Computed values

single Mo adatom on a free-standing pristine 1T-PtS2 monolayer by HSE06+rVV10 on r2SCAN+rVV10 geometries (remark: the same calculation in r2SCAN+rVV10 missed its lab check; at its deepest site the atom has taken the place of one Pt, which it pushed off) → binding energy at the most stable site, relative to the free atom (positive = bound) 3.81 eV
one Cl atom replacing one O atom in amorphous In-Ga-Zn oxide (In:Ga:Zn atomic ratio 4:2:3), at an O site originally bonded to Zn at 2.08 Å, In at 2.11 Å, In at 2.18 Å, In at 2.21 Å by DD-PBE0 (remark: a learned potential made the glass; not checked against measurements; one site in one model) → Fermi level, counted upwards from the conduction band minimum, at which the ion takes two electrons and parts into a neutral O vacancy and a distant ion (charge +1) 0.17 eV
amorphous-phase ZrSiO4, reaction Zr-O + NH3 → Zr-NH2 + H-O of one molecule with one Zr-O bond, at one 2.24 Å bond picked as typical, with the attacked Zr bonded to 6 O, and the leaving O to 1 Si and 2 Zr at angles of 106° and 129° to the bond by PBE0-D3(BJ) on r2SCAN+rVV10 geometries (remark: not checked against measurements; a learned potential made the glass; other bonds change too; the search is unsure in glasses with a metal) → energy of the pre-reaction complex relative to the gas-phase molecule and the bare glass -1.11 eV
the reaction Ru(tmm)(CO)3* + O* → Ru(tmm)(CO)2* + CO2* on Ru(10-15) precovered with 8.9 O per nm², 1.69 nm² cell, tmm: trimethylenemethane by rev-vdW-DF2 (remark: the layer has a lower arrangement that the search missed; the barrier may be far too high, as the path may not begin at the reactant's lowest pose; the layer rearranges into a higher form than its reference, and a lower one may exist; the search may have missed a lower arrangement of the layer; the barrier may be too low, as DFT didn't follow the whole path; DFT didn't follow the whole path) → length of the breaking Ru-C bond in the transition state 2.01 Å, TS C···O distance (bond formation) 1.80 Å, absolute value of the transition-state imaginary frequency, frozen slab 355 cm-1, transition-state net Bader charge of the adsorbate -1.11 e, ZPVE correction to the forward barrier height -0.03 eV
gas-phase ligand exchange Ni(Me-amd)2 + AlH3 → NiH(Me-amd) + AlH2(Me-amd), Me-amd: N,N'-dimethylacetamidinate by ωB97X-D3(BJ) → S(products) − S(reactants) at 298 K and 1 bar 59.8 J/(mol K), ΔZPE of reaction 1.9 kJ/mol
(101)-oriented alpha-cristobalite SiO2 with 4.9 Q3 Si-OH surface sites per nm², band of the Hf-O stretch of OH bonded to Hf (mixed with the bend of OH bonded to Hf and Si; the 2nd highest in wavenumber of 3 such; one mode per cell) at the reacting site after the step O-Hf(C5H5)(OH)2* + H2O → O-Hf(OH)3* + CpH (earlier: HfCp(NMe2)3 binds at O-H and loses NMe2 as HNMe2, then H2O replaces the grafted group's NMe2 with OH, releasing HNMe2 (twice)), 1.6 nm² cell by r2SCAN+rVV10 (remark: the product may have lower forms; less sure, as it couples to atoms that were held) → contrib. of named motion to band 63 %
trimolybdenum silicide [Pm-3n, no. 223], Na_Si center by DFT-r2SCAN → partial charge on sodium from Bader analysis 0.69 e, atomic magnetic moment of sodium 0 μ_B, relaxation volume 4.6 Å^3, shortest Na-Mo interatomic distance 2.78 Å
4H-SiC [P63mc], F on C's site next to Sc on Si's site, 4H polytype, charge 0, C1 but nearly Cs symmetry by DFT-r2SCAN → length of the defect's F-Si bond 1.630 Å, net spin magnetic moment 0 μ_B
an As vacancy with added 2 F near the interface of Al2O3 on As-terminated In0.5Ga0.5As(001), 1.1 Å into the In0.5Ga0.5As from interface 1, the upper As-terminated (001) face of In0.5Ga0.5As against Al2O3 by DFT-r2SCAN (remark: one site in one model; not checked against measurements) → binding energy (positive if bound) relative to 2 separate atoms of interstitial F 8.6 Å into the In0.5Ga0.5As (Fermi level at the VBM of In0.5Ga0.5As) 5.05 eV, binding energy (positive if bound) relative to 2 separate atoms of interstitial F 8.6 Å into the In0.5Ga0.5As (Fermi level at mid-gap of In0.5Ga0.5As) 4.86 eV, binding energy (positive if bound) relative to 2 separate atoms of interstitial F 8.6 Å into the In0.5Ga0.5As (Fermi level at the CBM of In0.5Ga0.5As) 4.66 eV
amorphous In-Zn oxide (In:Zn = 1:2), hydroxyl's O at interstitial H (charge +1) by LAK with a full core hole on r2SCAN geometries (remark: such values missed their lab check; a learned potential made the glass; some sites aren't minima in HSE06; some sites include a lasting rearrangement of the glass) → mean O K-edge XAS centroid shift for the 9 sites bonded to 1 In and 2 Zn, relative to the same atom in the defect-free structure 0.97 eV, averaged shift in the mean absorption energy of the O K edge relative to the same atom without the defect, 6 sites bonded to 3 Zn 1.13 eV
conversion of H2O and SiF3(CH2OH) to CH3OH and SiF3(OH) in an aqueous medium, undissociated molecules at 1 mol/L in pure water, no explicit solvent by LC-ωPBE-D3(BJ)/SMD//B3LYP-D4 (remark: checked against only a few measurements) → ΔG_rxn at 25 °C -106.0 kJ/mol
water attack facilitated by HF(aq) on the SiN_x model cluster Si(NHSiH3)3-NH2 with rupture of the Si–N bond, 3 further explicit waters, etchant at 1 mol/L, an alternative to the lowest path found, associative path by LC-ωPBE-D3(BJ)/SMD//B3LYP-D4 (remark: this method missed its lab check; ωB97M-V's Si-N barriers are far below those from measured etch rates) → Gibbs energy of activation at 25 °C taken as the largest increase from the reactants or any preceding minimum 51.1 kJ/mol
initially bare Au(100), after adsorbing 0.7 I per nm², 1.34 nm² cell by r2SCAN+rVV10 → mean Bader charge per added iodine atom bonded to 2 Au -0.12 e, mean I-Au bond length for added iodine bonded to 2 Au 2.724 Å
CdTe [F-43m], in biaxial tension in (100), equal strains in the plane, free along its normal by DFT-r2SCAN → relative volume change at 0.8% biaxial strain 0.5 %, relative volume change at 2% biaxial strain 1.2 %, relative volume change at 4% biaxial strain 2.1 %, relative volume change at 6% biaxial strain 2.7 %, relative volume change at 8% biaxial strain 2.9 %, relative volume change at 10% biaxial strain 2.7 %
gallium(III) nitride, P_N–v_Ga complex, net spin 1 μB at charge 0 and 0 μB at charge -1 by HISS (remark: the same atoms are lower as another defect; it has rearranged away from the named sites; the carrier changes its orbital on the way; one vibration describes it poorly; such barriers missed their lab check, and real ones can be far lower) → classical activation energy for electron capture at charge 0, from the CC diagram 0.84 eV, Marcus activation energy for electron capture by the defect in charge state 0 0.27 eV, ΔE_b for h⁺ capture (Marcus), initial charge state -1 0.59 eV
4H-SiC (P63mc) with a substitutional Mn concentration of 3.0×10²¹/cm³ (6.25% of Si lattice sites), periodic array of neutral dopants, site beside 4 C (quasi-cubic), at the undoped r2SCAN lattice, site symmetry 3m, no spin-orbit coupling by DFT-r2SCAN (remark: not checked against measurements; another form is close in energy, and other methods may prefer it) → computed average minority-spin in-gap impurity band energy relative to the VBM 2.65 eV, computed low-energy edge of the spin-minority impurity band (IB) in the forbidden gap, measured from the VB top 2.40 eV, computed top of the minority-spin in-gap impurity band relative to the VBM 2.76 eV, percentage occupancy of the spin-down (minority) impurity band in the gap 0.0 %, degree of localisation on Mn of the minority-spin impurity band in the gap 79 %, percentage of the dopant-induced minority-spin band in the gap residing on the atoms next to manganese 4 %
Co interstitial in a-ZrSiO4, charge +1, Fermi level at mid-gap, mean over cells' lowest sites by r2SCAN+rVV10 on r2SCAN geometries (remark: not checked against measurements; a learned potential made the glass) → insertion energy relative to bulk Co 0.65 eV, solution energy relative to a free Co atom -4.24 eV
gaseous RuO2Cl2, name: dichlorodioxoruthenium by binary-encounter-Bethe (BEB) theory on Hartree-Fock orbitals with an ωB97M-V threshold (remark: not checked against measurements; its ionization threshold is unsure) → electron collisional ionisation rate coefficient in a Maxwellian plasma with kT_e = 2 eV 1.3e-16 m³/s, electron collisional ionisation rate coefficient in a Maxwellian plasma with kT_e = 3 eV 1.4e-15 m³/s, electron collisional ionisation rate coefficient in a Maxwellian plasma with kT_e = 5 eV 1.1e-14 m³/s
bare (110) surface of NiAl, ordered monolayer of the alkyne C6H10 (R-C≡CH → RCC* + ½ H2, R = butyl), 3.46 molecules per nm², 2 per cell by BEEF-vdW on rev-vdW-DF2 geometries (remark: not checked against measurements) → SAM formation energy per molecule vs the unfunctionalized surface and gas-phase precursor (negative if exothermic) -0.93 eV, substrate work function before coating 4.91 eV
reaction Mo((CH3)3CN)2(N(CH3)2)2* → Mo(CH3C(CH2)(CH3)N)((CH3)3CN)(N(CH3)2)2* + H* on Si-terminated tetragonal MoSi2(112) precovered with 4.8 Cl per nm², 1.65 nm² cell by harmonic transition-state theory on RPBE//rev-vdW-DF2 (remark: the surface itself rearranges; the layer rearranges into a higher form than its reference, and a lower one may exist; may be too fast, as any rise to the separated fragments isn't counted) → log10 of the reactive uptake coefficient at 300 °C, excluding site blocking by the layer -56.2
MFM capacitor of wurtzite-structure Al0.67Sc0.33N (0001) on W(110) and under Al(111), with the electrodes shorted, 8 cation planes thick, ordered alloy with zigzag chains of the rarer cation, bcc W and fcc Al strained to fit the film, abrupt single-domain model, at the top electrode by LDA on r2SCAN+rVV10 geometries (remark: the same calculation in r2SCAN+rVV10 missed its lab check; an electrode reconstructed; includes any change in the interface's bonding) → change in electron Schottky barrier height on polarization reversal (P away from minus toward the electrode) -0.07 eV
Si(100)-(2×1), with one Cl on each dimer atom, after 6.8 exchanges per nm² of Cl for F, one impact of a neutral 25 eV Ar atom, incident along the normal, on a line that passes 1.31 Å from Si 2.5 Å below the top and 0.63 Å from Si 3.8 Å below the top, slab at 0 K, at the moment of the greatest force on the projectile by DFT-r2SCAN (remark: not checked against measurements; one trajectory, not a mean) → relative potential energy (reference: substrate at rest, projectile far from the surface) 10.25 eV
W(CO)6 adsorbate on a hydroxylated In2O3(111) surface (bixbyite structure) with a bridging OH coverage of 3.4 per nm², coverage 0.56 per nm², intact by ωB97M-V//r2SCAN+rVV10 (remark: not checked against measurements; a bond of the surface opens) → ΔE_ads (negative means binding) -0.85 eV
P2O5-SiO2 glass with an atomic ratio Si:P of 8:1 (model composition Si32P4O74), reaction P=O + H2 → P(H)-OH of one molecule with one P=O bond, at one 1.46 Å bond picked for a low transition state, with the attacked P bonded to 4 O, and the double bond's O to 1 P by transition-state theory on r2SCAN+rVV10 (remark: not checked against measurements; the glass is a bond-switching model; other bonds change too; the highest of 2 saddles; rough, as the saddle's unstable mode wasn't resolved; no tunnelling or back reaction) → log₁₀ A (pre-exponential factor A in s⁻¹, with zero-point correction, 25 °C) 9.0, base-10 logarithm of the unimolecular rate constant in s⁻¹ for reaction of the pre-reactive complex at 400 °C -2.4, base-10 logarithm of the per-bond reaction rate in s⁻¹ under equilibrium with the gas phase (p = 1 bar, T = 400 °C) -7.5, log₁₀ A (pre-exponential factor A in s⁻¹, with zero-point correction, 400 °C) 10.1, base-10 logarithm of the unimolecular rate constant in s⁻¹ for reaction of the pre-reactive complex at 900 °C 3.1, base-10 logarithm of the per-bond reaction rate in s⁻¹ under equilibrium with the gas phase (p = 1 bar, T = 900 °C) -1.8
β-Si3N4(0001) with 6.0 NH2 and 6.0 NH per nm², band of the antisymmetric N-H stretch of weakly hydrogen-bonded NH2 bonded to Si (5 modes per cell) at the reacting site before the step N-MoF5* + N2H4 → N-MoF4(NHNH2)* + HF (earlier: MoF6 binds at N-H and loses F as HF; one surface proton had also moved), 1.5 nm² cell by r2SCAN+rVV10 (remark: such values missed their lab check in r2SCAN+rVV10) → ω_harm (lowest mode of the band) 3587 cm-1, harmonic frequency ω of the band's highest-frequency mode 3631 cm-1
m-zirconium oxide, Ba_Zr center, net spin 0 μB at charge 0 and 1 μB at charge -1 by HISS (remark: a lower electronic state was found; one charge is never the lowest (negative U); from an extrapolated curve; such barriers missed their lab check, and real ones can be far lower) → classical activation energy for electron capture at charge 0, from the CC diagram 0.02 eV, Marcus activation energy for electron capture by the defect in charge state 0 0.00 eV
the reaction Mo(CH2CHCH2)Cp(CO)2* → Mo(CH2CHCH2)Cp(CO)* + CO* on Mo(110) precovered with 4.6 O per nm², 1.75 nm² cell by RPBE//rev-vdW-DF2 → energy barrier for the surface reaction from the adsorbed initial state 0.36 eV
bare GaAs(110) slab, etch step *Ga + *AsH2 + HCl(g) → *Ga-Cl + AsH3(g) (HCl turning AsH2 into AsH3; once the site has reacted with 2 HCl), 1.35 nm² cell by RPBE//r2SCAN+rVV10 (remark: not checked against measurements; a better way to the gas may need less; a lower path may exist) → effective activation energy E_a,eff (largest rise from any state to any subsequent state, desorption included) 0.70 eV
CH3NCH2 adsorbate on the silicon-terminated (10-12) face of NbSi2 already covered by 13.7 additional silicon atoms per square nanometer, 1.53 nm² cell by rev-vdW-DF2 (remark: the surface itself rearranges; the layer rearranges into a lower form than its reference) → shortest interfacial C–Si bond, adsorbate C to surface Si 1.91 Å, shortest interfacial N–Si bond, adsorbate N to surface Si 1.75 Å, longest C–H bond in the adsorbed species 1.11 Å, carbon–nitrogen bond length in the adsorbate 1.46 Å
cubic diamond (carbon), Ru_C center, charge -1, spin 1/2, about C3v symmetry by DD-PBE0 on HSE06 geometries → N↑ − N↓ summed over all C atoms 0.70 electrons, N↑ − N↓ summed over all Ru atoms 0.30 electrons
C2H5 adsorbed on the MeCp-precovered Rh(111) surface (1.9 MeCp/nm²), 1.57 nm² cell by rev-vdW-DF2 → q_ads (Bader) -0.16 e, adsorbate-induced work function change 0.01 eV, maximum harmonic vibrational wavenumber of the adsorbate 2964 cm-1
Si0.5Ge0.5(100) surface with OH bound to the Si atom and H to the Ge atom of each dimer, on alternating sides of the row, C atom (in C4F6; bonded to 2 C and F) of reacted hexafluorobutadiene (inserted into a surface Ge-Si bond), coverage 0.82 per nm² by r2SCAN ΔSCF on r2SCAN+rVV10 geometries (remark: its lab check passed, but had no case like this; one random arrangement of the alloy; other products may be lower; less sure, as electrons probably drifted into a level that the hole pulls down) → C 1s core ionization energy (relative to the vacuum level of the surface with no adsorbate, calibrated using one experimental peak) 292.09 eV